Calculated properties

Crystal & Space group & Theory & Average volume per atom [A^3/atom] \\
\hline
Cs2Rb2OIBr & I4mm & GGA-PBEsol & 39.9 \\